{"compound": "bare Co(0001) slab", "system": "surface Co atom (bonded to 9 Co, and to C and Co of the adsorbate; level with the adsorbate-free surface's top heavy atom; one of 2 alike) beside intact adsorbed CoCp(CO)2, coverage 1.19 per nm²", "method": "PBEsol ΔSCF on r2SCAN+rVV10 geometries", "remark": "its lab check passed, but had no case like this; its calibration, in a metal, may not carry over; about the mean of a spin-split line", "Co 2p3/2 binding energy (referenced to the Fermi level, calibrated to one measured line) [eV]": 778.29}